First-principles data

DFT (r2SCAN) predicts that Y₄HfRh₅ [P4/mmm, No. 123] (uniaxial [001] strain of +1.5%) has a lattice constant a of 3.324 Å, a lattice constant c of 17.66 Å, a density of 8.922 g/cm³, a mean distance to the nearest neighbour of 2.891 Å, a shortest distance from Hf to its first shell of neighbours of 2.795 Å and a longest distance from Hf to its first shell of neighbours of 2.795 Å. DFT (PBEsol) predicts that Ge₃P₄ [P4̄3m, No. 215] has a theoretical band gap of 0.0 eV.